According to LDA, ScInO3 (R3c, rhombohedral) (remark: doubtful: it includes the strain energy of another functional's geometry) has a heat of formation of -2.86 eV per atom.
According to PBE, the (001) surface plane of Th2S3-type Ti2O3 (Pnma, orthorhombic) (12.3 Å film) has a surface formation energy of 1.77 J m-2.
At the BLYP level, CaPbTi2O6 (Pmm2, orthorhombic) (remark: doubtful: it relaxed to a cell whose proportions differ from the given one's by over 8%) shows a calculated bandgap energy of 2.21 eV.
At the LDA level, the (010) surface of In2Al2BAs5 (Cm) (4.0 Å film) shows a surface formation energy of 0.61 J m-2.
At the PBEsol level, a neutral Rh vacancy defect (VRh) in ordered Zn0.5Cd0.5Rh2O4 (F-43m, cubic) (28-atom cell) (remark: doubtful: the moment doesn't fit the electron count, so bands are partly filled on this k-mesh) shows a M_tot per cell of 0.866 μB and a highest spin magnetic moment among all atomic sites of 0.170 μB.
According to SCAN, a 2D sheet of ordered In0.5Ga0.5Se0.5Te0.5 (R3m, rhombohedral) (3 layers) (remark: doubtful) has an EA of 3.62 eV.
At the r2SCAN level, the (010) surface of VWSi4 (Cmmm) (15.6 Å film) shows a surface formation energy of 2.44 J m-2.
According to r2SCAN, ordered Zr0.5Hf0.5Ge0.5Si0.5O4 (Pmmm, orthorhombic) has a heat of formation of -2.80 eV per atom.
According to SevenNet-0 (machine-learned potential), a neutral Zr vacancy defect (VZr) in ZrSe3 (P2_1/m, monoclinic) (32-atom cell, Zr-rich) (remark: doubtful: it includes the strain energy of another functional's geometry) has an E_form of 5.34 eV.
At the PW91 level, the (11-20) surface plane of ordered Cd0.5Hg0.5S (P3m1, trigonal) (8.3 Å film) shows a surface formation energy of 0.27 J m-2.
According to MACE-MPA-0 (machine-learned potential), a neutral Si-on-Co antisite (SiCo) in B20 CoSi (P2_13, cubic) (32-atom cell, Si-rich) has an E_form of 2.06 eV.
At the PET-OMAD-S (machine-learned potential) level, the (100) surface plane of marcasite-type RuTe2 (8.0 Å film) shows a surface formation energy of 1.49 J m-2.
According to PBE0@PBE, a 2D sheet of ordered W0.5Mo0.5Te2 (Pmma, orthorhombic) (2 layers) has a calculated bandgap energy of 2.03 eV.
According to PBEsol, TiTaSi4 (F222, orthorhombic) has a cell length a of 4.775 Å, a b-axis lattice constant of 8.247 Å, a unit cell dimension c of 8.563 Å, a mass density of 6.720 g/cm3, an average nearest-neighbor distance of 2.530 Å and a smallest interatomic separation of 2.513 Å.
According to PET-OMAD-S (machine-learned potential), S substituting for As in Nb2AsP (Imm2) (1 in 9) has a ΔE_sub of -0.93 eV.
At the optB88-vdW level, the (110) surface of zinc-blende SiGe (F-43m) (7.9 Å film, hydrogen-capped) shows a calculated E_g (direct) of 1.388 eV.
At the MACE-MPA-0 (machine-learned potential) level, neutral interstitial Y (Y(i)) in YScN2 (C2/m, monoclinic) (32-atom cell, from the pure elements) shows an E_form of 5.50 eV.
According to PBE+D3(BJ), a neutral W-on-Nb antisite (WNb) (site 3 of 3) in WNb3S7Se (P3m1, trigonal) (36-atom cell, from the pure elements) has an E_form of 0.65 eV.
At the PBE level, Cl substituting for S in CuGaSTe (I212121) (1 in 8) shows a cell length a of 5.813 Å, a b-axis lattice constant of 5.867 Å, a unit cell dimension c of 11.46 Å, an average distance from the impurity site to the 4 nearest atoms of 2.893 Å and a change in average atomic volume of 3.528 %.
At the LDA level, ordered Si1.5Ge0.5C (P2_1, monoclinic) shows a V/N of 12.8 Å3/atom.
At the PET-OMAD-S (machine-learned potential) level, ZrMoN2 (P-6m2, hexagonal) shows a c44 of 130.1 GPa and a Poisson's ratio (Hill) of 0.315.
According to r2SCAN, the (100) surface plane of ordered W0.25Mo0.75C (Imm2, orthorhombic) (4.3 Å film) has an electron work function of 4.31 eV.
According to PBE0@PBE, the (11-20) surface of Cs2O (R-3m) (10.7 Å film) has an IP of 3.59 eV.
According to PBE+D3(BJ), a 2D sheet of TiSTe (P3m1, trigonal) (2 layers) has a density of electronic states g(E) within roughly 0.2 eV on either side of the Fermi level of 0.440 states/eV per atom.